According to LDA, the (11-20) surface of Na3LiS4 [P-6m2] (4.3 Å film) (remark: doubtful: it includes the strain energy of another functional's geometry) has a surface energy γ of 0.45 J m-2.